crystal, system, functional, remark, "log10 k for the surface reaction of the adsorbed reactant (k in s⁻¹, 100 °C)", "log10 k for the surface reaction of the adsorbed reactant (k in s⁻¹, 200 °C)", "log10 k for the surface reaction of the adsorbed reactant (k in s⁻¹, 300 °C)", "log10 k for the surface reaction of the adsorbed reactant (k in s⁻¹, 400 °C)"
(101)-oriented alpha-cristobalite SiO₂ with a silanol number of 4.9 OH/nm2 (all single silanols), "reaction O-Ga(NMe2)2* + H2O → O-Ga(NMe2)(OH)* + HNMe2 (co-reactant's ligand exchange; following O-H* + Ga(NMe2)3 → O-Ga(NMe2)2* + HNMe2; the grafted Ga is bonded to one O and one OH of the surface), cell area 1.63 nm²", transition-state theory on rev-vdW-DF2//r2SCAN+rVV10, r2SCAN+rVV10 missed its lab check on barriers; a barrierless path may exist; the products lie above the transition state, 10.0, 10.6, 10.9, 11.2